First-principles data

Q: What does GFN1-xTB (tight binding) give for ordered AlP0.5As0.5 (Cm, no. 8)?
A: The shear modulus (Hill average) is 33.67 GPa, the Young's modulus (Hill average) is 86.83 GPa, the Poisson's ratio (Hill average) is 0.289, the Vickers hardness (empirical estimate) is 5.084 GPa, the longitudinal speed of sound in a polycrystal is 6.059 km/s and the transverse speed of sound in a polycrystal is 3.299 km/s.

Q: What does HSE06@PBE give for a sheet of WMoSe4?
A: The ionization potential is 5.37 eV.

Q: What does DFT-PBEsol give for ordered Ta0.5Nb0.5C (P3m1, no. 156) (at the lattice parameters of TaNbN2)?
A: The mean distance to the nearest neighbour is 2.036 Å and the mean distance from the C site to its 4 nearest neighbours is 2.046 Å.

Q: What does DFT-PBEsol give for Li2TaSbO6 (R3, no. 146) (biaxial ε∥ = +2.4%, (11-20) plane)?
A: The lattice constant a is 5.217 Å, the lattice constant c is 14.02 Å, the density is 6.342 g/cm³, the mean distance to the nearest neighbour is 1.978 Å, the shortest distance from O to its first shell of neighbours is 1.957 Å and the longest distance from O to its first shell of neighbours is 2.085 Å.

Q: What does DFT (LDA) give for a sheet of NiF2?
A: The net moment is 0.67 μB per atom.

Task: estimate the PET-MAD-S 1.6 (machine-learned potential) result for InGaAlSb3 (P3m1, no. 156).
Answer: elastic constant C44 21.63 GPa

In the lab, BeS (ZnS type, F-43m) shows a density of 2.36 g/cm³.
Q: What does DFT-PBE give for wurtzite BeS?
A: The density is 2.336 g/cm³, the mean distance to the nearest neighbour is 2.114 Å, the lattice constant a is 3.446 Å, the lattice constant c is 5.678 Å and the mean distance from the S site to its 4 nearest neighbours is 2.117 Å.

Q: What does revPBE+D3 give for ordered GaAs0.5P0.5 (Cm, no. 8) (under uniaxial strain of -1% in the [001] direction)?
A: The hole mass (harmonic mean over directions) is 0.209 m_e.

Q: What does PBE+D3(BJ) give for SnSeTe (P3m1)?
A: The volume is 27.2 Å³ per atom.

Q: What does DFT-PBEsol give for Co3Sn2Se2 (R-3m, no. 166) (at the lattice parameters of Co3Sn2S2)?
A: The density of states within about 0.2 eV of the Fermi level is 0.561 states/eV per atom, the spin polarisation near the Fermi level is 13.65 % and the largest spin moment on one atom is 0.225 μB.

Task: estimate the DFT-PBE result for GeSi2N4 (Cc).
Answer: shortest distance from Ge to its first shell of neighbours 1.843 Å and longest distance from Ge to its first shell of neighbours 1.870 Å

Task: estimate the DFT-PBEsol result for PtIn2 (Fm-3m, no. 225) (remark: without LO-TO splitting).
Answer: top optical phonon 139 cm⁻¹

Task: estimate the PET-OMAD-S (machine-learned potential) result for ordered Na2Mg0.5Cd0.5 (I422, no. 97).
Answer: elastic constant C44 6.77 GPa

Q: What does DFT-PBEsol give for Zr2CN (R-3m) (-0.5% biaxial strain in the (0001) plane)?
A: The calculated band gap is 0.00 eV.

Q: What does SCAN give for Pb2HfTiO6 (P4mm, no. 99) (biaxial ε∥ = +1%, (001) plane)?
A: The volume is 13.4 Å³ per atom.

Q: What does DFT-PBEsol give for Ag3Cu3Sn2 (Pmm2, no. 25) (biaxial ε∥ = -0.75%, (001) plane)?
A: The density of states within about 0.2 eV of the Fermi level is 0.269 states/eV per atom, the energy relative to the unstrained cell is 0.717 meV/atom and the mean in-plane stress, positive in tension is -0.856 GPa.